DFT results

r2SCAN+rVV10 gives tricarbonyl(trimethylenemethane)ruthenium adsorbed on a full inhibitor layer of HCOOH (bound by HCOOH + OH* → CHO2* + H2O; 4.1 per nm²) on non-crystalline SiO₂ with 4.1 surface OH groups per square nanometer (1.45 nm² cell) (remark: not checked against measurements; one patch of a glass that a learned potential made; the slab has a lower form) an energy of molecular adsorption, with negative values meaning bound of -0.54 eV.
optB88-vdW//r2SCAN+rVV10 gives MoO2Cl2 adsorbed on a full inhibitor layer of acetic acid (bound by AcOH → C2H3O* + O* + ½ H2; 3.9 per nm²) on Mo(110) (clean surface) (1.54 nm² cell) (remark: not checked against measurements) an energy of molecular adsorption, with negative values meaning bound of -1.89 eV.
RPBE//r2SCAN+rVV10 gives tricarbonyl(cycloheptatriene)molybdenum adsorbed on bare C54-TiSi2(001) (1.57 nm² cell) (remark: not checked against measurements; a lower, reacted state exists; includes a rearrangement of the surface; the adsorbed molecule has a nearly broken bond; the slab has a lower form) an energy of molecular adsorption, with negative values meaning bound of -0.58 eV.
ωB97M-V//r2SCAN+rVV10 predicts that HfCl4 adsorbed on a full inhibitor layer of acetylacetone (enol) (bound by Hacac + OH* → C5H7O2* + H2O; 3.1 per nm²), less one molecule per cell, on non-crystalline Ta₂O₅ with 4.7 surface OH groups per square nanometer (1.27 nm² cell) (remark: not checked against measurements; one patch of a glass that a learned potential made; the slab has a lower form) has an energy of molecular adsorption, with negative values meaning bound of -2.71 eV.
optB88-vdW//r2SCAN+rVV10 gives 1,3-diisopropylimidazol-2-ylidene adsorbed on clean TiN (100) facet (1.16 nm² cell) (remark: not checked against measurements; crowded by its periodic images) an energy of molecular adsorption, with negative values meaning bound of -1.80 eV.
optB88-vdW//r2SCAN+rVV10 predicts that (cyclopentadienyl)tris(dimethylamido)hafnium adsorbed on 1 ML H(fcc)/Ru(0001) (1.01 nm² cell) (remark: not checked against measurements; a lower, reacted state exists) has an energy of molecular adsorption, with negative values meaning bound of -1.11 eV.
HSE06-D3(BJ)//r2SCAN+rVV10 predicts that H2 adsorbed on AlN(0001) with its topmost Al atoms 75% NH₂-capped and 25% NH₃-capped, following MoOCl₄ chemisorption via N-H* + MoOCl₄ → N-MoOCl₃* + HCl (1.00 nm² cell) (remark: not checked against measurements; the polar slab has an unscreened field; the precursor's own reaction is doubtful; the reference surface relaxed to a lower form) has an energy of molecular adsorption, with negative values meaning bound of -0.09 eV.
optB88-vdW//r2SCAN+rVV10 gives Hf(NO3)4 adsorbed on a full inhibitor layer of (dimethylamino)trimethylsilane (bound by SiMe3(NMe2) → SiC5H14N* + ½ H2; 2.0 per nm²) on W(110) (clean surface) (1.48 nm² cell) (remark: not checked against measurements; the adsorbed precursor is ionized, so this holds only at about one per cell) an energy of molecular adsorption, with negative values meaning bound of -1.38 eV.